DFT results

- YSiTe3, neutral antisite silicon on the tellurium sublattice in a sheet, 40-atom cell: HISS electron affinity χ 4.65 eV
- Zn5Au2Co (space group I4/mmm, tetragonal): LDA density of states within about 0.2 eV of the Fermi energy 0.372 states/eV per atom
- AlZnCuPd(110) surface (space group P4mm, tetragonal), 10.7 Å film: HISS density of states within about 0.2 eV of the Fermi energy 0.266 states/eV per atom
- AlNi5(001) surface (space group Pmmn, orthorhombic), 9.9 Å film: HSEsol (remark: doubtful: it includes the strain energy of another functional's geometry) surface energy per unit area 2.27 J m-2
- SnPbS2 (space group P21/c, monoclinic), sheet, 1 layer: rVV10 cleaving energy 0.56 J m-2
- Sn6AuPd3(11-20) surface (space group R-3m, rhombohedral), 6.6 Å film: r2SCAN (remark: doubtful) density of states within about 0.2 eV of the Fermi energy 0.473 states/eV per atom
- AlGaInSb3 (space group P3m1, trigonal), silicon-for-aluminum substitution (site 2 of 2), 25% Si: r2SCAN+D3(BJ) (remark: doubtful) total spin magnetic moment of the cell 0.120 Bohr magnetons, highest spin magnetic moment among all atomic sites 0.046 Bohr magnetons
- Nb3Ti3Ge4 (space group C2, monoclinic), antimony-for-germanium substitution (site 2 of 3), 1 in 12: r2SCAN density of states within about 0.4 eV of the Fermi energy 0.422 states/eV per atom